When CuCaAs(110) (No. 109) (4.3 Å film) is calculated with MACE-MPA-0 (machine-learned potential), the surface formation energy is 0.80 J/m^2.
When MoSi2O6(001) (No. 15) (9.7 Å film) is calculated with vdW-DF-cx (remark: doubtful: it includes the strain energy of another functional's geometry), the surface formation energy is 1.89 J/m^2.
We ran rMS-RPBEl on PdPt2Ti2(100) (No. 127) (14.6 Å film) (remark: doubtful: it includes the strain energy of another functional's geometry) and found that its surface formation energy is 1.96 J/m^2.
We ran SCAN+rVV10 on Ag2LaSi2(100) (No. 139) (8.5 Å film) (remark: doubtful: it includes the strain energy of another functional's geometry) and found that its surface formation energy is 1.56 J/m^2.
When BiAgCa(10-10) (No. 186) (8.3 Å film) is calculated with LDA (remark: doubtful: it includes the strain energy of another functional's geometry), the surface formation energy is 0.96 J/m^2.
We ran PBEsol on NiCo5(10-10) (No. 189) (7.4 Å film) and found that its surface formation energy is 3.06 J/m^2.
We ran LDA on the (110) surface of IrNi3 (P4/mmm) (9.2 Å film) (remark: doubtful: it includes the strain energy of another functional's geometry) and found that its surface formation energy is 3.33 J/m^2.
When VTaGe(010) (No. 62) (5.1 Å film) is calculated with r2SCAN+D3(BJ)-ATM, the surface formation energy is 2.92 J/m^2.